DFT results

1. a-InGaZnO4 at a low density of 5.53 g/cm³, O atom (bonded to 1 Ga and 2 Zn; 3.27 Å from the defect) at interstitial H (charge -1; as a hydroxyl; nearest metals Zn at 2.4 Å, Ga at 2.4 Å, Ga at 2.5 Å, Ga at 2.6 Å and In at 2.7 Å): r2SCAN meta-GGA (remark: not checked against measurements; a learned potential made the glass; metals trap two of the electrons, and in HSE06 such forms are almost never as stable as charge +1; includes a lasting rearrangement of the glass; without the cell's charged background, about 0.2 eV higher per unit of positive charge; with the core hole its sign may differ) initial-state O 1s binding-energy shift (relative to its element's mean in the defect-free film) -0.01 eV, initial-state O 1s binding-energy shift (relative to the same atom without the defect) 0.34 eV